Q: What does r2SCAN+rVV10 give for SiHCl3 adsorbed on clean Si0.5Ge0.5(100)-p(2×2) with buckled dimers (surface cell area 1.22 nm²) (remark: one random arrangement of the alloy)?
A: The shortest distance from the molecule's Cl to the surface's Si is 2.99 Å.